PET-OMat-S (machine-learned potential) run on Al₂S₃ (aluminum sulfide) (R3̄c, No. 167), (0001) surface, 10.9 Å thin film finished: surface energy = 0.10 J/m2
MACE-MPA-0 (machine-learned potential) run on TaNiB2 (Pnma), (001) surface, 4.1 Å film finished: surface energy = 2.88 J/m2
GGA-PBEsol run on Co (Fd-3m), (111) surface, 5.6 Å film finished: surface energy = 2.82 J/m2; vs lab value: Co (phase not stated): mean surface energy 2.282 J/m² (high temperature, printed temperature unit doubtful)
r²SCAN run on Cd₂IP₃ (C2/c, No. 15), (001) surface, 11.1 Å thin film finished: surface energy = 0.75 J/m2
PET-MAD-S 1.6 (machine-learned potential) run on NbVP2 (Imm2), (010) surface, 6.6 Å film finished: surface energy = 2.40 J/m2
r2SCAN+SOC run on GeIrPtSi (Pmc2₁, No. 26), (010) surface, 12.2 Å thin film (remark: doubtful: it includes the strain energy of another functional's geometry) finished: surface energy = 2.05 J/m2
PBE+D3 run on CaCdF₄ (calcium cadmium fluoride) (Pmmn, No. 59), (100) surface, 5.8 Å thin film (remark: doubtful: it includes the strain energy of another functional's geometry) finished: surface energy = 0.74 J/m2
GGA-PBEsol run on Ga₃AlIn₂N₆ (gallium aluminum indium nitride) (P31m, No. 157), (101̄0) surface, 9.9 Å thin film finished: surface energy = 1.60 J/m2
PET-OMAD-S (machine-learned potential) run on Au2CuSn3 (P-3m1), (10-10) surface, 7.4 Å film finished: surface energy = 0.71 J/m2
PBE+D4 run on Li-Zn compound Li₂Zn (R3m, No. 160), (112̄0) surface, 5.7 Å thin film finished: surface energy = 0.59 J/m2
DFT-LDA run on alpha-Pt₂Si, (100) surface, 3.9 Å thin film (remark: doubtful: it includes the strain energy of another functional's geometry) finished: surface energy = 1.95 J/m2
GGA-PBEsol run on anatase O₂Ti (I4₁/amd, No. 141), (100) surface, 5.7 Å thin film (remark: doubtful: it includes the strain energy of another functional's geometry) finished: surface energy = 0.79 J/m2; vs lab value: O2Ti (anatase, I41/amd): mean surface energy 0.7 J/m²
r²SCAN run on Ag (R3̄m, No. 166), (0001) surface, 14.6 Å thin film (remark: doubtful: it includes the strain energy of another functional's geometry) finished: surface energy = 0.90 J/m2; vs lab value: Ag (Fm-3m): mean surface energy 1.14 J/m² (crystal-vapour)
MACE-MPA-0 (machine-learned potential) run on Pd-Ni compound PdNi₂ (I4/mmm, No. 139), (101) surface, 7.7 Å thin film finished: surface energy = 2.02 J/m2
MACE-MPA-0 (machine-learned potential) run on Pt-Cu compound PtCu₄ (Immm, No. 71), (001) surface, 19.7 Å thin film finished: surface energy = 1.62 J/m2
GGA-PBE run on Mo-Pt compound MoPt₂ (Immm, No. 71), (001) surface, 4.2 Å thin film finished: surface energy = 2.38 J/m2
SevenNet-l3i5 (machine-learned potential) run on B₂C₃Th₃ (P2/m, No. 10), (110) surface, 13.0 Å thin film finished: surface energy = 0.87 J/m2
PET-OMAD-S (machine-learned potential) run on Ga₂Al₃Sb₅ (gallium aluminum antimonide) (C2, No. 5), (100) surface, 4.9 Å thin film finished: surface energy = 0.86 J/m2
PET-OMat-S (machine-learned potential) run on Cd₃HgTe₄ (cadmium mercury telluride) (Cm, No. 8), (010) surface, 11.5 Å thin film finished: surface energy = 0.14 J/m2
GGA-PBEsol run on In (P6₃/mmc, No. 194), (0001) surface, 19.4 Å thin film (remark: doubtful: it includes the strain energy of another functional's geometry) finished: surface energy = 0.41 J/m2; vs lab value: In (I4/mmm): mean surface energy 0.674 J/m² (high temperature, near melting point)
MACE-MPA-0 (machine-learned potential) run on Mn2FeSn (Ama2), (100) surface, 4.3 Å film finished: surface energy = 1.18 J/m2
SevenNet-l3i5 (machine-learned potential) run on rock-salt NbC (Fm-3m), (001) surface, 13.3 Å film finished: surface energy = 1.57 J/m2; vs lab value: NbC (Fm-3m): mean surface energy 2.35 J/m²
GGA-PBE run on HgMg₃S₃Se (P3m1, No. 156), (112̄0) surface, 10.3 Å thin film finished: surface energy = 0.40 J/m2
PBE+D3(BJ) run on BaCO3 (Pnma), (001) surface, 17.7 Å film finished: surface energy = 0.67 J/m2